Calculated properties

Cs7Sc4VS12 (space group P3m1)
functional: DFT-HSE06
net magnetization: 0.0 μ_B/atom

V3BO6 (space group Pnma)
functional: r2SCAN+U
net magnetization: 0.6 μ_B/atom

BiCd2Cl7 (space group P2_1)
functional: rev-vdW-DF2
net magnetization: 0.0 μ_B/atom

CsTl3Cd6Te8 (space group P-3m1)
functional: r2SCAN+rVV10
net magnetization: 0.0 μ_B/atom

InGa3O6 (space group C2/c)
functional: DFT-r2SCAN
net magnetization: 0.0 μ_B/atom

Ti2CO2 (space group Pmmn)
functional: r2SCAN+rVV10
net magnetization: 0.0 μ_B/atom

MnGaO2(BO3) (space group P2_1/c)
functional: r2SCAN+U
net magnetization: 0.0 μ_B/atom

Zn3MoO5 (space group P63/mmc)
functional: DFT-r2SCAN
net magnetization: 0.0 μ_B/atom

CdIn4As4Te (space group I-4)
functional: r2SCAN+rVV10
net magnetization: 0.0 μ_B/atom

ScAl2N3 (space group Cmc2_1)
functional: DFT-HSE06
net magnetization: 0.0 μ_B/atom

BaSrTi2O6 (space group P4/mmm)
functional: B3LYP
net magnetization: 0.0 μ_B/atom

Cu5V2O10 (space group P-3m1)
functional: r2SCAN+U
remark: the magnetic order is undecided
net magnetization: 0.0 μ_B/atom